compound & symmetry & theory & result \\
\hline
monoclinic TiTe$_{3}$ (titanium tritelluride) & P2$_{1}$/m & r2SCAN+rVV10 & density 6.56 g/cc; decomposition energy (negative if stable) 40 meV atom⁻¹; cohesive energy (E$_{coh}$) 3.69 eV atom⁻¹; N(E$_{F}$) 0.34 per eV per atom \\
Ta6InSb & Pm-3 & DFT-PBEsol & density 15.14 g/cc; decomposition energy (negative if stable) 71 meV atom⁻¹; N(E$_{F}$) 1.31 per eV per atom \\
orthorhombic TaNiB & Pnma & DFT (r2SCAN) & density 12.79 g/cc; decomposition energy (negative if stable) -29 meV atom⁻¹; cohesive energy (E$_{coh}$) 6.94 eV atom⁻¹; N(E$_{F}$) 0.08 per eV per atom \\
Ni2Cu3Be4Ga & P4/mmm & DFT (r2SCAN) & density 6.91 g/cc; decomposition energy (negative if stable) 41 meV atom⁻¹; cohesive energy (E$_{coh}$) 4.13 eV atom⁻¹; N(E$_{F}$) 0.38 per eV per atom \\